MnSe4Zn3 [P-43m, No. 215] by r²SCAN+rVV10, with HSE06's ε∞ → low-frequency dielectric constant 8.7
La4Rh3Au [Pmm2] by r²SCAN → formation enthalpy -0.80 eV atom⁻¹
Cd3GeK2P4 [Cm, No. 8] by HSE → theoretical E_gap 0.00 eV
CuMnNiO4 [P4_122, No. 91] by r²SCAN+U → shear modulus 66 GPa, Young's modulus 176 GPa
Ca2Ni2Rh [Immm, No. 71] by GGA-PBEsol → ρ_el-ph (T = 300 K, lowest-resistivity direction) 9.22 micro-ohm cm, ratio of the resistivity along the least conductive direction to that along the most conductive 5.12, phonon-limited electrical resistivity at 77 K from the Ziman formula 2.10 micro-ohm cm, temperature coefficient of the phonon-limited resistivity at room temperature 0.362 % per K, Drude relaxation time at room temperature 31.0 fs, PBEsol plasma energy 3.42 eV
ordered MgSe0.5S0.5 [P-4m2, No. 115] by HSE → low-frequency dielectric constant 6.6
AgAlCdTe3 [Cm, No. 8] by r²SCAN → low-frequency dielectric constant 10.2
La2N3Si [Cmce, No. 64] by HSEsol → theoretical E_gap 0.00 eV
BaRh2Ga3 [Cmcm], (120) surface by r²SCAN → electron work function 3.08 eV
Bi3O3S [R-3] by r²SCAN, from the Fermi surface → ⟨ω_p⟩ 1.75 eV
BaCaSn [Pnma, No. 62] by HSE06 with spin-orbit coupling, on the junction's k-mesh → theoretical energy gap E_g of the crystal forming the junction (spin-orbit interaction included) 0.57 eV
RuSiTi [Ima2, No. 46] by r²SCAN → magnetic moment 0.00 μ_B/atom
Ga2Te3 [Cc, No. 9] by HISS → theoretical HISS band gap 1.58 eV, theoretical HISS minimum direct gap minus fundamental gap 0.23 eV [experiment: Ga2Te3 (F-43m): band gap 1.1 eV (298 K)]
In3Nb13 [Fm-3, No. 202] by r²SCAN → shear modulus 63 GPa, Young's modulus 168 GPa
Ba2Nb5O9 [P4/mmm, No. 123] by r²SCAN → λ_ep⟨(ħω)²⟩ 363 meV², Allen-Dynes logarithmic average frequency ω_ln (r2SCAN, any SOC correction included) 33.3 meV
Bi2CaO4 [C2/m, No. 12] by AMSET without the carriers' screening of phonons (r²SCAN's bands fitted to HSE06's, with spin-orbit coupling) → POP share of the total electron scattering rate at 900 K (pure crystal) 99 %, AMSET peak σS² along the most favourable axis divided by σS² along the least favourable axis at equal n-type doping and 900 K 3.2, peak n-type thermoelectric power factor S²σ at 900 K along the most favorable axis, from AMSET 3.7 μW/(cm K²), electron conductivity σ_n at 900 K (10¹⁹ electrons/cm³, AMSET) 7 S/cm, electron drift mobility μ computed using AMSET at a carrier density of 10¹⁹ cm⁻³ and 900 K 5 cm²/Vs
N6Th3U [R-3, No. 148] by r²SCAN → crystal density 9.84 g cm⁻³, ΔE vs. competing phases -69 meV atom⁻¹, cohesive energy 7.03 eV atom⁻¹
HfSiSe [P4/nmm] by the Boltzmann equation for a metal (r²SCAN, scaled by Ziman's formula, with PBEsol's spin-orbit correction) → r2SCAN Ziman electron-phonon resistivity at 77 K, SOC-corrected where applicable 2.17 micro-ohm cm
Ag2AlInSe4 [I-4, No. 82] by strained cells' stresses (r²SCAN+rVV10) → input longitudinal modulus for the AMSET calculation 76 GPa
Ac2Hg5 [Ibam, No. 72] by r²SCAN → crystal density 12.02 g cm⁻³, ΔE vs. competing phases 14 meV atom⁻¹, cohesive energy 1.85 eV atom⁻¹, Fermi-level density of states 0.54 per eV per atom
BiIO2Sr [Cmcm, No. 63] by Boltzmann equation in r²SCAN+rVV10 → proportion of κ_L due to wave-like phonon tunnelling at room temperature (Boltzmann equation, r2SCAN) 2.97 %, κ_L anisotropy (max/min) at room temperature from the r²SCAN phonon BTE 4.40, r2SCAN BTE phonon thermal conductivity κ_ph in the direction of poorest heat conduction at room temperature 1.39 W m-1 K-1, average phonon linewidth-to-frequency ratio at room temperature from the Boltzmann transport equation with r2SCAN 1.87 %, Tr(κ_L)/3 at room temperature from DFT (r2SCAN) and the Boltzmann transport equation 3.85 W m-1 K-1
CuCd3 [P42/mnm] by r²SCAN → compression modulus 69 GPa
B8Mn3Mo3 [Pmm2, No. 25], (110) surface plane by r²SCAN → electron work function 4.73 eV
HgI3Li [Cmc2_1, No. 36], (010) surface plane by r²SCAN+rVV10 → ionisation energy 6.66 eV
Ga2GeS [I-42d] by r²SCAN+rVV10 → crystal density 4.65 g cm⁻³, ΔE vs. competing phases 15 meV atom⁻¹, cohesive energy 3.67 eV atom⁻¹
Te3Y2 [Fddd, No. 70] by perturbation theory (r²SCAN) → ion-clamped dielectric constant passed to AMSET 8.2
Cu3Mg2SbO6 [R-3c] by r²SCAN → largest principal value of the r2SCAN BTE lattice thermal conductivity tensor at room temperature 17.73 W m-1 K-1
C4NTi8 [R-3m, No. 166] by r²SCAN, for the best-conducting or the mean polarisation (remark: above a zero of ε1 at 1.28 eV that is too damped to count) → lowest plasmon resonance energy (max-conductivity or avg. polarization) 18.36 eV
CaO5Sn2 [Pbam, No. 55], (201) surface plane by r²SCAN → surface energy 1.09 J/m2
Hg4Se3S [Pmn21] by r²SCAN+rVV10 → crystal density 7.91 g cm⁻³, ΔE vs. competing phases 34 meV atom⁻¹, cohesive energy 1.99 eV atom⁻¹, Fermi-level density of states 0.01 per eV per atom
AgLa3S7Sn [P6_3, No. 173] by BSE on r²SCAN → sulfur K-edge XANES linear dichroic signal 0.04 Mb, BSE core-exciton binding energy of the first S K-edge peak 1.0 eV
GaLuO3 [P6_3cm, No. 185] by r²SCAN → crystal density 8.23 g cm⁻³, ΔE vs. competing phases 12 meV atom⁻¹, cohesive energy 6.13 eV atom⁻¹ [experiment: GaLuO3 (phase not stated): density 8.8 g/cm³]